Calculated properties

GePbSn$_{8}$ (P4/m) was studied in LDA (remark: doubtful: it includes the strain energy of another functional's geometry), where its formation energy equals 0.06 eV per atom. Within r2SCAN, Mg2CdZnSe4 (R3m) is found to have a volume of 20.7 Å³ per atom. Br$_{2}$ClHRb$_{4}$ (P2/m) was studied in HSE06, where its volume equals 37.7 Å³ per atom. AgB$_{2}$LiTe$_{4}$ (I$\bar{4}$) was studied in PBEsol, where its elastic Debye temperature equals 227.9 K.